[HSE06] F interstitial near the amorphous Al2O3/amorphous InGaZn4O7 interface, 5.3 Å into the amorphous Al2O3 from interface 1, bonded to 2 Al at charge +1, bonded to 1 Al at charge -1, Fermi level at the VBM of amorphous InGaZn4O7, against F2 molecules (remark: one site in one model; includes a wider rearrangement of the stack; not checked against measurements): ΔH_f (q = +1) = -1.60 eV, ΔH_f (q = 0) = -0.61 eV
[r2SCAN] C vacancy near the SiO2/4H-SiC(11-20) interface, 0.7 Å into the 4H-SiC from interface 1, at a site bonded to 4 Si, Fermi level at the VBM of 4H-SiC, against graphite (remark: one site in one model; includes a wider rearrangement of the stack; not checked against measurements): ΔH_f (q = +1) = 1.38 eV, ΔH_f (q = -1) = 4.62 eV, ΔH_f (q = -2) = 7.20 eV
[r2SCAN+rVV10//rev-vdW-DF2] Ir(C2H4)2Cp adsorbed on Ir(111) precovered with 5.0 O per nm², 1.61 nm² cell (remark: the same calculation in rev-vdW-DF2 missed its lab check on clean surfaces): formation energy (against Ir(C2H4)2Cp(g)) = -1.39 eV, adsorption energy penalty vs. the clean surface (positive = weaker binding) = 0.01 eV
[r2SCAN+rVV10//rev-vdW-DF2] Ti(CH2)(CH3)Cp2 adsorbed on Si/Ti-terminated Ti5Si3(0001) (remark: the same calculation in rev-vdW-DF2 missed its lab check; a bond is so stretched that an adsorbate may be little more than its pieces; run without spin, with rev-vdW-DF2's change with spin added; the program warned about an electronic state; an adsorbate's ring lies on the surface, and has nearly left its metal): energy of formation from Ti(s), CH4(g) and H2(g) = 10.39 eV
[RPBE//rev-vdW-DF2] Zr(CH3C(CH2)CH3)Br3 adsorbed on Al-terminated D023-ZrAl3(110) (remark: the same calculation in rev-vdW-DF2 missed its lab check): formation energy (reference phases: Zr(s), HBr(g), CH4(g), H2(g)) = -1.39 eV
[optB88-vdW//rev-vdW-DF2] RuCl(CO)3/RuAl(110) with mixed Al/Ru termination (remark: the same calculation in rev-vdW-DF2 missed its lab check): ΔE_form, energy zero set by solid Ru and CH4, H2O, HCl and H2 gases = 1.70 eV
[r2SCAN] Si vacancy near the interface of HfO2/SiO2 on Si (001), d = 4.4 Å into Si, interface 1, upper Si (001)/SiO2, 4 Si neighbours bonded to the site, E_F = VBM(Si), referenced to Si (remark: one site in one model; the defect moves or rebonds away from this site; not converged with the cell's size; not checked against measurements): ΔH_f (q = +2) = 3.82 eV
[HISS] O vacancy near the interfaces of ZrO2 over SiO2 on Si(001), 1.8 Å into the amorphous ZrO2 from interface 3, the second interface of SiO2 with ZrO2, at a site bonded to 3 Zr, Fermi level at the VBM of Si, against O2 molecules (remark: one site in one model; a lower structure may be missing; not checked against measurements): ΔH_f (q = +2) = 4.30 eV
[r2SCAN] interstitial Ge near the interface of HfO2/SiO2 on Si0.75Ge0.25(001) strained to Si, 1.4 Å into the amorphous SiO2 from interface 4, the lower (001) face of Si0.75Ge0.25 against SiO2, bonded to 3 O at charge +2, bonded to 1 H + 1 O + 2 Si at charge 0, Fermi level at the VBM of Si0.75Ge0.25, against Ge (remark: one site in one model; the defect moves or rebonds away from this site; not converged with the cell's size; not checked against measurements): ΔH_f (q = 0) = 0.54 eV
[r2SCAN+rVV10//rev-vdW-DF2] Cu(P(CH3)3) adsorbed on Al/Cu-terminated η2-CuAl(001) (axes b < c < a) (remark: the same calculation in rev-vdW-DF2 missed its lab check): formation energy (reference phases: Cu(s), CH4(g), PH3(g), H2(g)) = 0.32 eV
[r2SCAN+rVV10//rev-vdW-DF2] atomic H adsorbed on Ru(10-15) precovered with 2.4 Me-amd per nm², 1.69 nm² cell, Me-amd: N,N'-dimethylacetamidinate (remark: the same calculation in rev-vdW-DF2 missed its lab check on clean surfaces): E_f [reference species: H2(g)] = -0.68 eV
[HISS] N on O's site near the interface of amorphous HfO2 on amorphous InGa3Zn2O8, 1.5 Å into the amorphous InGa3Zn2O8 from interface 1, at a site bonded to 2 Ga + 1 Hf, Fermi level at the VBM of amorphous InGa3Zn2O8, against N2 molecules and O2 molecules (remark: one site in one model; not checked against measurements): ΔH_f (q = 0) = 4.90 eV, ΔH_f (q = -1) = 7.63 eV